First-principles data

crystal; symmetry; system; theory; remark; result
gaseous ZrMeF⁻; -; doublet, anion of: fluoro(methyl)zirconium; ωB97X-D3(BJ); -; "Zr-C distance 2.250 Å; Zr-F distance 1.960 Å; C-Zr-F angle 132 degrees"
zinc-blende GaAs; F-43m; bismuth atom occupying a gallium lattice site (Bi_Ga); DD-RSH-CAM; -; "highest stable charge 2 e; lowest stable charge 0.00 e"
beta-Si3N4; P63/m; C on Si's site next to interstitial H, charge +1, C1 symmetry, local vibrational mode: the 3rd highest of 5, shared by the defect's C and H; PBEsol at r2SCAN's lattice; -; harmonic wavenumber 1206 cm-1
bixbyite In2O3; Ia-3; zinc atom occupying an indium lattice site (Zn_In), charge 0, spin 1/2, on the In site with 6 O at a mean 2.19 Å, about C2 symmetry, nucleus: O with 4 In at 2.18 to 2.26 Å, 2.92 Å from the atom with the most spin, mean of 2 alike; PBEsol on HSE06 geometries; a lower, rearranged state exists; "isotropic ¹⁷O hyperfine coupling a -0.93 MHz; axial ¹⁷O hyperfine coupling b (A∥ = a + 2b) -5.65 MHz; quadrupole coupling eQVzz/h of ¹⁷O 1.94 MHz; net spin on the atom (in its Voronoi cell) 0.034 electrons"
rock-salt LaTe; -; at the r2SCAN equilibrium geometry; r2SCAN with spin–orbit coupling + Boltzmann transport with a constant mean free path; "the same calculation in r2SCAN missed its lab check; without dispersion, so weakly bound layers or chains may lie too far apart"; "apparent carrier density from the size of the mean Hall coefficient at 295 K 1.99 ×10²² cm⁻³; Hall mobility at 295 K per nm of mean free path 2.20 cm²/(V s)"
dissociative electron capture by gaseous CH2FCHF2 to form the CHF2⁻ anion and neutral CH2F; -; parent molecule: 1,1,2-trifluoroethane; CCSD(T)//ωB97X-D3(BJ); not checked against measurements; thermochemical threshold energy at 0 K 3.30 eV
H adsorbed on clean Ir(111), coverage 7.9 nm⁻²; -; removal of one surface atom as IrH(g), surface unit cell of 0.76 nm²; RPBE//r2SCAN+rVV10; "not checked against measurements; an upper bound"; removal energy (at the easiest site found, with any ligands taken from the surface) 6.72 eV
the gas-phase abstraction Pt(MeCp)(CH3)3 + OH → Pt(cyclo[C(CH2)CHCHCHCH])(CH3)3 + H2O; -; -; ωB97X-D3(BJ); -; "Hirshfeld charge on the Pt in the first product 0.49 e; O-H distance (new bond in the second product) 0.96 Å; O-H Mayer bond order (new bond in the second product) 1.00; Hirshfeld charge on the O in the second product -0.33 e"
gas-phase dissociation SeH(NMe2)⁻ (in loosely held pieces) → SeH + NMe2⁻; -; -; ωB97M-V//ωB97X-D3(BJ); not checked against measurements; dissociation energy at 0 K 1.97 eV
gas-phase protolysis Pt(CH3)3Cp + CH3OH → Pt(CH3O)(CH3)2Cp + CH4; -; -; PBE0-D3(BJ)//ωB97X-D3(BJ); the same calculation in ωB97M-V missed its lab check on activation energies; activation enthalpy at 298 K (from separated reactants, singlet path) 167.7 kJ/mol
a-In-Zn-O (cation ratio In:Zn = 2:1); -; "In atom (neighbours O at 2.12, 2.14, 2.15, 2.32, 2.40 and 2.45 Å; nearest metal Zn at 2.94 Å; 4.39 Å from the defect) at an O vacancy (charge +1; the missing O was bonded to 3 In; nearest metals In at 2.0 Å, In at 2.1 Å, In at 2.9 Å, In at 3.2 Å and In at 3.7 Å)"; r²SCAN; "not checked against measurements; a learned potential made the glass; it may ionize in a larger cell; this method's Ga and In couplings were 30 to 70% too small in two measured radicals; the isotropic part lacks core polarization; this form is never the stable one in HSE06"; "isotropic ¹¹⁵In hyperfine coupling 145 MHz; principal ¹¹⁵In hyperfine value (smallest in size) 144 MHz; principal ¹¹⁵In hyperfine value (middle in size) 144 MHz; principal ¹¹⁵In hyperfine value (largest in size) 147 MHz"
solid C8H24GeN4O4 (SMILES CN(C)[O][Ge]([O]N(C)C)([O]N(C)C)[O]N(C)C); -; molecular crystal, space group P-1, Z = 2 in the primitive cell; rev-vdW-DF2; -; "mean Ge-O bond length 1.800 Å; shortest intermolecular O-H contact 2.37 Å; shortest intermolecular N-H contact 2.70 Å; shortest intermolecular C-H contact 2.82 Å"
amorphous In-Ga-Zn oxide (In:Ga:Zn = 10:1:1); -; "O atom (bonded to 2 In and 1 Zn; 3.13 Å from the defect) at an O vacancy (charge +2; the missing O was bonded to 3 In; nearest metals In at 2.1 Å, In at 2.3 Å, In at 2.5 Å, In at 2.9 Å and In at 3.4 Å)"; r²SCAN; "such values missed their lab check; a learned potential made the glass"; "quadrupole coupling C_Q of ¹⁷O 5.56 MHz; field-gradient asymmetry η 0.28"
amorphous Si2N2O surface terminated with 1.7 NH2, 3.4 OH and 3.4 NH groups per nm²; -; "reaction Ru(tmm)(CO)3 → Ru(tmm)(CO)2* + CO (Ru(tmm)(CO)3 = tricarbonyl(trimethylenemethane)ruthenium) at a full inhibitor layer of (dimethylamino)trimethylsilane (bound by SiMe3(NMe2) + H* → SiC3H9* + C2H7N; 2.5 per nm²), less one molecule per cell,, 1.18 nm² surface unit cell"; optB88-vdW//r2SCAN+rVV10; "not checked against measurements; its edge-sharing tetrahedra may be unusually reactive; one patch of a glass that a learned potential made; the slab has a lower form"; "transition-state energy (relative to the separated reactants) 1.01 eV; activation barrier (from the adsorbed state) 1.80 eV; shift of the transition-state energy by the inhibitor (inhibited less uninhibited surface, each at its best site) 0.28 eV; reaction energy (from the separated reactants to the adsorbed products) 0.52 eV; reaction energy (from the separated reactants to the separated products) 0.88 eV"
H2O/monoclinic ZrO2(001) adsorption system, bare surface; -; coverage 0.93 per nm², reacted: split into OH (on Zr) and H (on O), 1 O-H bond opened; r2SCAN+rVV10; "the surface is metastable, as it has a lower form; other products may be lower"; reactive adsorption energy from the gas (negative if exothermic) -2.47 eV
gas-phase dissociative ionization e⁻ + GaMe2(nPr) → GaMe2⁺ + nPr + 2 e⁻; -; -; ωB97M-V//ωB97X-D3(BJ); not checked against measurements; thermochemical threshold energy at 0 K 8.94 eV
diamond cubic Si; Fd-3m; vacancy of Si next to a vacancy of Si, charge +1, spin 1/2, about C2h symmetry, nucleus: Si with 4 Si at 2.36 Å, 5.88 Å from the atom with the most spin, mean of 2 alike; DD-PBE0 on HSE06 geometries; "the ground state is unsure; not the lowest state that a search found; the isotropic part lacks core polarization"; "isotropic ²⁹Si hyperfine coupling a -10.1 MHz; axial ²⁹Si hyperfine coupling b (A∥ = a + 2b) -0.89 MHz"
gaseous aluminium trifluoride (AlF3); -; Al atom (bonded to 3 F), free molecule; r2SCAN+rVV10; -; bond length Al-F 1.63 Å
bare W(110); -; "Mo atom (in C5MoO5; bonded to 5 C, and to 4 W of the surface) of reacted Mo(CO)6 (split into C5MoO5 (on W) and CO (on W)), coverage 0.88 per nm²"; r2SCAN+rVV10; other products may be lower; "shortest bond length Mo-C 2.05 Å; longest bond length Mo-C 2.19 Å; shortest bond length Mo-W (to the surface) 2.73 Å; longest bond length Mo-W (to the surface) 3.22 Å; height above the adsorbate-free surface's top heavy atom 2.2 Å"
Ga adatom on free-standing 1L 1H-TaS2 with one V_Ta point defect; -; adsorption configuration, supercell of 47 atoms excluding the adatom; rev-vdW-DF2; -; work function (on the atom's side) 5.60 eV
gaseous Sn(NHMe)(NEtMe); -; name: (ethylmethylamido)(methylamido)tin; ωB97X-D3(BJ); -; "shortest Sn-N distance (center to ligand) 2.020 Å; longest Sn-N distance (center to ligand) 2.027 Å; N-Sn-N angle 97 degrees"
the reactant complex of the gas-phase oxidative addition Ru(CO)3 + N2H4 → Ru(NH2)2(CO)3; -; singlet; PBE0-D3(BJ)//ωB97X-D3(BJ); not checked against measurements; enthalpy at 298 K relative to the separated reactants -148.4 kJ/mol
amorphous SiO2 surface bearing 4.1 OH groups per nm²; -; "bis(cyclopentadienyl)cobalt adsorbed on a full inhibitor layer of (dimethylamino)trimethylsilane (bound by SiMe3(NMe2) + H* → SiC3H9* + C2H7N; 2.8 per nm²), 1.45 nm² surface unit cell"; transition-state theory on r2SCAN+rVV10; "not checked against measurements; one patch of a glass that a learned potential made; the slab has a lower form; with estimated vibrations"; "Arrhenius activation energy of molecular desorption (250 °C) 0.41 eV; log10 of the prefactor of molecular desorption in s⁻¹ (250 °C) 16.2; log10 of the rate constant of molecular desorption in s⁻¹ (150 °C) 11.3; log10 of the rate constant of molecular desorption in s⁻¹ (250 °C) 12.2; log10 of the rate constant of molecular desorption in s⁻¹ (350 °C) 12.8"
electron-induced dipolar dissociation of gaseous MoO2Cl2 into O⁻ and MoOCl2⁺; -; -; PBE0-D3(BJ)//ωB97X-D3(BJ); not checked against measurements; thermochemical threshold energy at 0 K 13.69 eV